Computed values

VSe2, sheet, -3% uniaxial strain along a shortest lattice vector by PBEsol (remark: doubtful) → net moment 0.17 μB/atom